{"formula": "Pt7Sc", "sg": "Fm-3m", "xc": "DFT (PBEsol)", "density of states N(E) averaged over approximately E_F ± 0.4 eV [states/eV per atom]": 0.940}
{"formula": "SrRaBr4", "sg": "R-3m", "case": "bismuth substituting for strontium, 1 in 4", "xc": "HSE06 hybrid DFT", "remark": "doubtful: it includes the strain energy of another functional's geometry", "energy of substitution [eV]": 6.55}
{"formula": "Sc2PBi", "sg": "R-3m", "case": "hafnium substituting for scandium, 1 in 14", "xc": "r2SCAN+SOC", "energy of substitution [eV]": 0.86}
{"formula": "Cu8Pt", "sg": "I4/mmm", "xc": "DFT (PBEsol)", "atomic volume [Å^3/atom]": 11.8}